First-principles data

Al3V3N8 (No. 174), point defect Al_{V}^{×}, 28-atom supercell, referenced to the pure elements | PBEsol (remark: doubtful: a reported test of magnetic order or of stability may not show what is said of it) | defect formation energy: 0.5 eV
Cd2ZrO4 (Fd-3m), neutral Zr vacancy, 28-atom cell, from the pure elements | MACE-MPA-0 (machine-learned potential) | defect formation energy: 13.4 eV